We ran rev-vdW-DF2 on O$_{2}$ adsorbed on Ir(111) precovered with 1.9 hfac per nm² (1.61 nm² cell, hfac: hexafluoroacetylacetonate) (remark: this method missed its lab check on clean surfaces; the clean surface's cell may differ in width) and found that its coverage-induced change in adsorption energy from the clean surface (positive if weaker) is 0.21 eV.
When Si on C's site near the interface of nitrided SiO2 on the polar faces of 4H-SiC (0.4 Å into the 4H-SiC from interface 2, the C face, (000-1), of 4H-SiC against nitrided SiO2, at a site bonded to 1 O + 3 Si) is calculated with HISS (remark: one site in one model; one charge is only metastable; a charge may be bound only by the small cell; the same calculation in HSE06 missed its lab check), the 0/-1 CTL referenced to the 4H-SiC VBM is 4.17 eV and the -1/-2 CTL referenced to the 4H-SiC VBM is 4.48 eV.
We ran RPBE on boundary diffusion of the substitutional-Mn/Ni-site-vacancy pair along the Σ3 (111) symmetric tilt boundary with [1$\bar{1}$0] tilt axis in CsCl-type NiAl (remark: not checked against measurements) and found that its defect segregation energy, E$_{seg}$, from the NiAl bulk to the boundary (negative for attraction) is -0.38 eV.
When the reaction NH3(g) + CH3* → NH2* + CH4(g) (exchange with a surface group; the molecule's H atom bonds to the surface group's C atom, and the rest of the molecule stays on the surface) at a surface Ga atom on otherwise uncovered (10$\bar{1}$0) surface of GaN (a neighbouring N bears H, 1.32 nm² cell) is calculated with rev-vdW-DF2//r2SCAN+rVV10 (remark: not checked against measurements), the pre-reaction adsorption energy, negative when bound is -1.52 eV, the overall reaction energy, from separated reactants to separated products is -0.41 eV, the energy of reaction from isolated reactants to adsorbed products, before any product desorbs is -0.62 eV and the energy required to desorb the gaseous product is 0.21 eV.
We ran r2SCAN on a Zn atom (bonded to 4 O at 1.97 to 2.03 Å) in non-crystalline In–Ga–Zn oxide with [In]:[Ga]:[Zn] = 5:1:6 (defect-free, quenched sample 6) (remark: such values missed their lab check; a learned potential made the glass) and found that its nuclear quadrupole coupling constant C_Q of ⁶⁷Zn is -8.2 MHz and its EFG asymmetry parameter η is 0.20.
We ran LAK on r2SCAN geometries on an O atom (bonded to 4 In; 3.37 Å from the defect) at an O vacancy with one H 2.6 Å away (charge -1; as H on metal; the missing O was bonded to 2 In and 1 Ga; the metals nearest to the vacant site are In at 1.4 Å, In at 1.9 Å, Ga at 2.2 Å, In at 3.4 Å and In at 3.4 Å) in a-InGaO (In:Ga = 2:1) (remark: such values missed their lab check; a learned potential made the glass; metals trap two of the electrons, and in HSE06 such forms are almost never as stable as charge +1) and found that its ¹⁷O QCC (C_Q) is 1.90 MHz.
When C on Sb's site in GaAlSb2 [P-4m2] (an ordered alloy, in the growth that favours it most, with chemical potentials relative to the elements of 0 eV for C and -0.09 eV for Sb) is calculated with r2SCAN+rVV10 with HSE06 band edges (remark: not checked against measurements), the formation energy in the -1 charge state with the Fermi level at the valence band maximum is 2.56 eV and the ΔH$_{f}$ (E$_{F}$ = E$_{VBM}$ + E$_{g}$/2) is 2.02 eV.
We ran PBEsol on HSE06 geometries on a pair made of a Ga dopant on an Al site and an Al monovacancy (Ga$_\text{Al}$–V$_\text{Al}$) in wurtzite AlN [P6$_{3}$mc] (charge -2, spin 1/2, about Cs symmetry, nucleus: N with 3 Al at 1.79 to 1.80 Å, 3.49 Å from the atom with the most spin) and found that its C$_{Q}$(¹⁴N) is -0.29 MHz and its net unpaired spin inside the atomic Voronoi polyhedron is 0.040 electrons.
When a Pd dopant on a Mg site (Pd$_\text{Mg}$) in cubic MgZn$_{3}$Se$_{4}$ [P$\bar{4}$3m] (an ordered alloy, in the growth that favours it most, with chemical potentials relative to the elements of -0.17 eV for Pd and -2.34 eV for Mg) is calculated with r2SCAN with HSE06 band edges (remark: an unsure finite-size correction; not checked against measurements), the formation energy in the +3 charge state with the Fermi level at the valence band maximum is 1.48 eV.
When the recoil ejection of Hf from the surface of surface of amorphous HfO$_{2}$, initially bare, where 0.8 O per nm² are each replaced by 2 Cl (kick along the outward normal to the Hf atom, which has 5 Hf-O and 1 Hf-Cl bonds to the surface and lies 1.50 Å below the highest atom, 1.19 nm² cell at 0 K, one trajectory after a recoil of 18.69 eV) is calculated with r2SCAN molecular dynamics (remark: a learned potential made the glass), the PE gain (t = 113.92 fs) is 11.39 eV, the PE gain (t = 150.38 fs) is 13.14 eV, the PE gain (t = 183.37 fs) is 13.81 eV, the PE gain (t = 226.39 fs) is 13.52 eV and the PE gain (t = 286.26 fs) is 14.72 eV.
We ran BEEF-vdW on rescaled rev-vdW-DF2 geometries on B incorporated interstitially just under the mixed Si–Ti termination of TiSi(210) (axes b < c < a, 1.0 B atoms/nm², most stable site 2.15 to 4.3 Å deep) (remark: the same calculation in rev-vdW-DF2 missed its lab check on pure metals) and found that its incorporation energy of B with μ_B = E(BH$_{3}$) − 3/2 E(H$_{2}$) (gas-phase molecules, negative when exothermic) is 0.13 eV and its E$_{rel}$ with respect to B_ads is -0.57 eV.
We ran r2SCAN on an O atom (bonded to 2 Ga and 1 Zn; 2.74 Å from the defect) at interstitial H (charge -1; as a hydroxyl; nearest metals Zn at 2.4 Å, Zn at 2.5 Å, Ga at 2.6 Å, Ga at 2.7 Å and Zn at 2.7 Å) in a-GaZnO (Ga:Zn = 1:1) (remark: not checked against measurements; a learned potential made the glass; metals trap two of the electrons; includes a lasting rearrangement of the glass; without the cell's charged background, about 0.2 eV higher per unit of positive charge; with the core hole its sign may differ) and found that its O 1s BE shift (initial state only) vs. mean O BE of the defect-free film is -0.12 eV and its defect-induced initial-state shift in the O 1s binding energy of the same atom is -0.02 eV.
When a Si atom (in SiH3; bonded to 3 H, and to 3 Ni of the surface) of the adsorbed product of the step SiH4 → SiH3* + H* on clean Ni(111) (coverage 1.20 per nm²) is calculated with PBEsol ΔSCF on r2SCAN+rVV10 geometries (remark: not checked against measurements; the product may have lower forms), the XPS chemical shift of Si 2p3/2 vs. Si bonded to 4 H in SiH$_{4}$(g) (adsorbate-free surface work function added) is -1.98 eV.
When an O atom (bonded to 4 In at 2.13 to 2.31 Å) in amorphous In-Zn oxide (In:Zn = 5:1) (defect-free, quenched sample 5) is calculated with r2SCAN (remark: such values missed their lab check; a learned potential made the glass), the ¹⁷O QCC (C_Q) is 3.52 MHz and the EFG asymmetry parameter η is 0.16.
When an O atom (bonded to 2 Ga and 2 Zn; 2.93 Å from the defect) at interstitial H (charge -1; as a hydroxyl; nearest metals Ga at 2.5 Å, Zn at 2.6 Å, Ga at 2.7 Å, Zn at 2.7 Å and Zn at 2.7 Å) in amorphous Ga-Zn oxide (Ga:Zn = 1:2) is calculated with r2SCAN (remark: not checked against measurements; a learned potential made the glass; metals trap two of the electrons, and in HSE06 such forms are almost never as stable as charge +1; without the cell's charged background, about 0.2 eV higher per unit of positive charge; with the core hole its sign may differ), the O 1s BE shift (initial state only) vs. mean O BE of the defect-free film is 0.51 eV and the defect-induced initial-state shift in the O 1s binding energy of the same atom is 0.01 eV.
When the band of the rock of CH3 bonded to N (mixed with the antisymmetric deformation of CH3 bonded to N; the highest in wavenumber of 3 such; 3 modes per cell) at the reacting site after the step O-H* + HfCp(NMe2)3 → O-Hf(NMe2)3* + CpH on α-cristobalite SiO$_{2}$(101) surface with 4.9 single silanol groups per nm² (1.6 nm² cell) is calculated with rev-vdW-DF2 (remark: such values missed their lab check in r2SCAN+rVV10; the product may have lower forms), the intensity-weighted mean harmonic frequency is 1232 cm-1.
We ran r2SCAN on an In atom (with a share of the trapped electrons; neighbours O at 2.20, 2.23, 2.25 and 2.27 Å; nearest metal Ga at 2.69 Å; 4.38 Å from the defect) at interstitial H (charge -1; as a hydroxyl; nearest metals Ga at 2.4 Å, Ga at 2.7 Å, Ga at 2.7 Å, Zn at 2.7 Å and Zn at 2.7 Å) in non-crystalline In–Ga–Zn oxide with [In]:[Ga]:[Zn] = 1:3:2 (remark: a learned potential made the glass; metals trap two of the electrons, and in HSE06 such forms are almost never as stable as charge +1; includes a lasting rearrangement of the glass) and found that its change in atomic-sphere s occupancy Δn$_{s}$ (same atom, with the defect minus without) is 0.09.
We ran PBEsol on the band of the Si-H stretch of SiH bonded to three Si (2 modes per cell) at the reacting site after the step PH3(g) → PH2* + H* (at two bonded surface atoms (bare Ge and bare Ge)) on (110)-oriented silicon with hydrogen surface termination outside the reaction site (1.3 nm² cell) (remark: not checked against measurements; the product may have lower forms) and found that its IR intensity per cell from the dynamic dipole normal to the surface is 15 km/mol.
We ran LAK on r2SCAN geometries on a Ga atom (bonded to 4 O; 3.63 Å from the defect) at an O vacancy (charge +2; the missing O was bonded to 4 Zn; nearest metals Zn at 2.2 Å, Zn at 2.5 Å, Zn at 2.6 Å, Ga at 3.3 Å and Ga at 3.6 Å) in non-crystalline In–Ga–Zn oxide with [In]:[Ga]:[Zn] = 1:1:2 (remark: such values missed their lab check; a learned potential made the glass) and found that its ⁷¹Ga quadrupolar coupling constant C_Q is 8.5 MHz.
When gaseous NbF5(thf) (name: pentafluoro(tetrahydrofuran)niobium) is calculated with ωB97X-D3(BJ), the net Hirshfeld charge on the Nb atom is 1.03 e, the Hirshfeld q$_{min}$(F) is -0.27 e, the Hirshfeld charge of the most positive fluorine atom is -0.23 e and the Hirshfeld charge of the coordinated thf is 0.27 e.
When a Ga atom (bonded to 4 O; 3.52 Å from the defect) at an O vacancy (charge 0; the missing O was bonded to 3 Ga; nearest metals Ga at 1.6 Å, Ga at 1.7 Å, Ga at 2.1 Å, Zn at 2.8 Å and Ga at 3.0 Å) in a-GaZnO (Ga:Zn = 5:1) is calculated with LAK on r2SCAN geometries (remark: such values missed their lab check; a learned potential made the glass), the ⁷¹Ga quadrupolar coupling constant C_Q is -12.0 MHz.
We ran DD-PBE0 on HSE06 geometries on a pair made of a Cl dopant on an O site and a Zn dopant on an Al site (Cl$_\text{O}$–Zn$_\text{Al}$) in α-Al$_{2}$O$_{3}$ (charge +1, spin 1/2, about C1 symmetry, nucleus: Al with 6 O at 1.85 to 1.96 Å, 1.96 Å from the atom with the most spin) (remark: the isotropic part lacks core polarization) and found that its ²⁷Al isotropic hyperfine coupling constant is -15.4 MHz and its ²⁷Al anisotropic hyperfine constant b (A∥ = a + 2b) is 0.96 MHz.
We ran LDA on rock salt GaN with Sr on 4.17% of the cation sites and Si on 4.17% of the cation sites (stress-free, one quasi-random Ga44Sr2Si2N48 cell) (remark: not checked against measurements) and found that its unit-cell parameter a is 4.225 Å.
When a Mn dopant on an In site (Mn$_\text{In}$) in tetragonal InAlP$_{2}$ [P$\bar{4}$m2] is calculated with r2SCAN, the Bader charge of the Mn atom in charge state +1 is 1.01 e, the Bader charge of the Mn atom in charge state 0 is 1.03 e and the Bader charge of the Mn atom in charge state -1 is 1.02 e.
We ran rev-vdW-DF2 on CH$_{3}$NC(CH$_{3}$)NCH$_{2}$* → CH$_{3}$NC(CH$_{3}$)NCH* + H* on Al/Ru-terminated RuAl(110) (remark: not checked against measurements) and found that its ΔE$_{rxn}$ (species adsorbed separately) is -0.53 eV.
When O interstitial (O_i) near the interface, o-HfO$_{2}$(100) on a-SiO$_{2}$ (0.1 Å into the orthorhombic HfO2 from interface 1, bonded to 1 Hf + 1 O at charge +1, bonded to 1 Hf + 1 Si at charge -2) is calculated with HISS (remark: one site in one model; shallow levels aren't counted), the stable charge q for E$_{F}$ at the VBM of orthorhombic HfO$_{2}$ is 1 e and the lowest-energy charge state with the Fermi level at the conduction-band minimum of orthorhombic HfO$_{2}$ is -2 e.
We ran r2SCAN+rVV10 on rescaled r2SCAN geometries on a F interstitial defect (F$_\text{i}$) in hexagonal Ti$_{5}$Si$_{3}$ [P6$_{3}$/mcm] (under 1 bar each of HF and H2, if no compound forms) (remark: not checked against measurements; beyond the dilute limit, so only a formal value) and found that its common logarithm of the equilibrium F-to-host atom ratio in solid solution at 100 °C is 16.6, its common logarithm of the equilibrium F-to-host atom ratio in solid solution at 400 °C is 6.9 and its common logarithm of the equilibrium F-to-host atom ratio in solid solution at 800 °C is 2.5.
When gaseous SeH(SMe) (name: hydrido(methanethiolato)selenium) is calculated with G0W0@ωB97X-D3(BJ)//ωB97X-D3(BJ) (remark: not checked against measurements), the binding energy of the occupied level numbered 8 from the HOMO, degenerate sets counted once is 22.8 eV and the binding energy of the occupied level numbered 9 from the HOMO, degenerate sets counted once is 24.9 eV.
We ran r2SCAN on an In atom (bonded to 5 O; 2.72 Å from the defect) at an O vacancy holding two H (charge +2; as one H on metal and a hydroxyl; the missing O was bonded to 1 Ga and 3 Zn; nearest metals Zn at 1.9 Å, Zn at 2.0 Å, Zn at 2.3 Å, Ga at 3.1 Å and Zn at 3.4 Å) in non-crystalline In–Ga–Zn oxide with [In]:[Ga]:[Zn] = 2:1:3 (remark: not checked against measurements; a learned potential made the glass; without the cell's charged background, about 0.2 eV higher per unit of positive charge; with the core hole its sign may differ) and found that its In 1s BE shift (initial state only) vs. mean In BE of the defect-free film is 0.36 eV and its defect-induced initial-state shift in the In 1s binding energy of the same atom is 0.11 eV.
When one H$_{2}$ molecule on free-standing monolayer 1H-MoS$_{2}$ with a vacancy of one Mo and all its six S neighbours is calculated with HSE06-D3(BJ) on r2SCAN+rVV10 geometries (remark: r2SCAN+rVV10 missed its lab check on the few such cases measured; the empty opening is metastable; one such state, which may not be the lowest), the ΔE for dissociative chemisorption from the free gas is -2.50 eV.
We ran HSE06 on a Co dopant on a Li site (Co$_\text{Li}$) in LiNbO3-type LiTaO$_{3}$ and found that its nearest-neighbour Co–O distance, charge state +2 is 1.87 Å, its Co off-site displacement, q = +2 is 0.17 Å, its nearest-neighbour Co–O distance, charge state +1 is 2.04 Å, its Co off-site displacement, q = +1 is 0.06 Å, its nearest-neighbour Co–O distance, charge state 0 is 2.16 Å and its Co off-site displacement, q = 0 is 0.30 Å.
We ran BEEF-vdW on rescaled rev-vdW-DF2 geometries on substitutional Pt at the Ni site 0.1 Å below the Ni/Si-terminated NiSi(010) surface (axes b < a < c) (remark: the same calculation in rev-vdW-DF2 missed its lab check on pure metals) and found that its reaction energy for substituting Pt for Ni, consuming solid Pt and forming ferromagnetic solid Ni is -0.50 eV and its ΔE$_{seg}$ (this site minus the equivalent site at 5.0 Å depth) is -0.37 eV.